Computed values

compound, system, theory, remark, ΔE(S→T) [eV]
vacuum-separated Hf0.5Zr0.5O2 (001) slab containing 6 cation planes and constructed from the non-centrosymmetric orthorhombic structure (space group Pca2_1), "polar axis c, Hf and Zr in alternate planes, with 1 × (O added as a peroxide) on each face per 26 Å² cell, faces named by its polarization as cut", r²SCAN+rVV10, "not checked against measurements; the film left that phase as it relaxed, and what it became depends on the search; rough", 3.9
"m-HfO2 (100) slab in vacuum (P21/c, 6 cation layers)", with 2 × (O added as a peroxide) on each face per 27 Å² cell, r²SCAN+rVV10, not checked against measurements; rough, 3.3
a free-standing (-111) film of 5 cation layers cut from monoclinic (P21/c) ZrO2, with 1 × (O added as a peroxide) on each face per 44 Å² cell, r²SCAN+rVV10, not checked against measurements; rough, 3.7